Simulation summary

monoclinic Cu3S2SeTaTe (space group Cm) / HSE06 (remark: doubtful: it includes the strain energy of another functional's geometry) / energy of mixing from Cu3TaS3Te and Cu3TaSe3Te in the R3m structure: -0.342 meV/atom